Calculated properties

SnPbTe2 [P4/mmm, No. 123], (110)-oriented surface, thickness t = 9.6 Å by HSE => calculated direct band gap 0.737 eV